DFT-r2SCAN gives AuCu3-type YIn3 in Pm-3m a density of electronic states g(E) within roughly 0.2 eV on either side of the Fermi level of 0.447 states/eV per atom, a GH of 28.39 GPa, a Hill Young's modulus EH of 73.60 GPa, an elastic constant C11 of 97.51 GPa, an elastic constant C12 of 41.54 GPa and an elastic constant C44 of 28.66 GPa.
DFT-PBE predicts that Ge2Bi2Te5 in Cm (biaxial ε∥ = +1.6%, (001) plane) has an atomic volume of 34.4 Å³/atom.
DFT-r2SCAN gives an isolated sheet of SnZrS4 a valence band maximum below the vacuum level of 6.86 eV.
DFT-PBE predicts that α-cesium lead bromide has a me* of 0.23 m_0.
HSE06@PBE predicts that perovskite potassium zinc fluoride (uniaxially strained by +1% along [001]) has a calculated energy band gap of 6.24 eV.
DFT-PBE predicts that TiHfPb2O6 in R3m (remark: doubtful: it includes the strain energy of another functional's geometry) has an E_form of -2.44 eV atom⁻¹.
HSEsol predicts that TiGeO4 in P-4m2 has a calculated direct band gap of 3.561 eV.
DFT-PBEsol gives ordered W0.75Mo0.25Si2 in C2/m (at 8 gigapascals) a lattice parameter a of 12.27 angstrom, a unit-cell parameter b of 3.165 angstrom, a cell parameter along the c axis of 8.376 angstrom, a mass density of 9.311 g cm⁻³, an average nearest-neighbour interatomic distance of 2.574 angstrom and a shortest W–neighbor distance in the first coordination shell of 2.582 angstrom.
DFT (LDA) predicts that B2AsSb in P-4m2 (+1% biaxial strain in the (001) plane) has a softest optical mode frequency at q = 0 (negative if unstable) of 155.5 cm⁻¹.
rVV10 gives Ni6BPb2 in P-62m an electronic DOS g(EF) of 0.532 states/eV per atom.
HSEsol gives Bi2RuGaO6 in P4/mmm (at 8 GPa) a calculated energy band gap of 0.00 eV.
LDA+SOC gives Fe7Mo in P-6m2 (at 4 GPa) an atomic volume of 10.1 Å³/atom.
DFT-PBE predicts that Cu2Cd in I4/mmm has an E_form of 0.06 eV atom⁻¹. Experiment gives Cu2Cd (MgZn2 type (C14), P63/mmc) a formation enthalpy of -6.4 kJ/mol (298 K).
r2SCAN+SOC predicts that Pt3Th in Pm-3m has an atomic volume of 18.7 Å³/atom.
DFT-PBE gives an isolated sheet of Sn5CdO6 (remark: doubtful) a valence band maximum below the vacuum level of 4.80 eV.
LDA+SOC predicts that Ga3AlP2As2 in Cm has a calculated direct band gap of 1.080 eV.